Calculated properties

HfSe2 (space group P63/mmc), sheet, 2 layers | LDA | ionization potential 6.28 eV
InTl (space group Imma), (110) facet, 11.3 Å thick | PBE | surface energy 0.26 J/m²